compound & case & method & remark & result \\
\hline
breaking of the Ga-N bond in a cluster model of GaN, Ga(OH)₂(H₂O)-NHGa(OH)₂(H₂O), on reaction with OH⁻ in the aqueous phase & 3 extra explicit H2O, [etchant] = 1 M, hydrolysis pathway & r2SCAN-D4/SMD//B3LYP-D4 & this method missed its lab check; the metal has fewer neighbors than in many solids, so may react far more easily than its film; the metal may hold too few waters; ωB97M-V's barriers on metals are below measured ones; forms with a further bridge, which can be much lower, were left out & overall free-energy barrier ΔG‡ (25 °C, largest climb from the reactants or any earlier minimum) 60.4 kJ/mol; log10 of the per-bond transition state theory rate in s⁻¹ at 25 °C in 1 M etchant 2.2 \\
rupture of the Y–O linkage of Y(OH)₂(H₂O)–OSi(OH)₃ (a molecular model of yttrium silicate) on reaction with H₃PO₄ in water & alternative path (not the lowest found) with the incoming ligand adding to the metal first, 3 extra explicit waters, 1 M etchant & ωB97M-V/C-PCM//B3LYP-D4 & this method missed its lab check; the metal has fewer neighbors than in many solids, so may react far more easily than its film; the metal may hold too few waters; ωB97M-V's barriers on metals are below measured ones; forms with a further bridge, which can be much lower, were left out & overall free-energy barrier ΔG‡ (25 °C, largest climb from the reactants or any earlier minimum) 94.2 kJ/mol \\
Ga–N bond cleavage in Ga(OH)₂(H₂O)-NHGa(OH)₂(H₂O) (GaN cluster model) by HF₂⁻ and NH₄⁺ in aqueous solution & 1 M pre-complexed etchant, +3 explicit H2O, new metal-ligand bond forms first & ωB97M-V/SMD//B3LYP-D4 & this method missed its lab check; the metal has fewer neighbors than in many solids, so may react far more easily than its film; the metal may hold too few waters; ωB97M-V's barriers on metals are below measured ones; forms with a further bridge, which can be much lower, were left out & maximum Gibbs energy rise from the reactants or any on- or off-path minimum to a later transition state at 25 °C 68.8 kJ/mol; decadic logarithm of the Eyring–Polanyi rate per bond in s⁻¹ at 25 °C with the pre-formed etchant complex at 1 mol dm⁻³ 0.7 \\
aqueous cleavage of the Hf-N bond of Hf(NH2)3-NHHf(NH2)3 (a cluster model of a nitrogen-rich nitride of Hf) by acid hydrolysis with H3O⁺ & 3 extra explicit H2O, [etchant] = 1 M, hydrolysis pathway & r2SCAN-D4/SMD//B3LYP-D4 & this method missed its lab check; the metal has fewer neighbors than in many solids, so may react far more easily than its film; the metal may hold too few waters; ωB97M-V's barriers on metals are below measured ones; forms with a further bridge, which can be much lower, were left out & overall free-energy barrier ΔG‡ (25 °C, largest climb from the reactants or any earlier minimum) 30.6 kJ/mol; log10 of the per-bond transition state theory rate in s⁻¹ at 25 °C in 1 M etchant 7.4 \\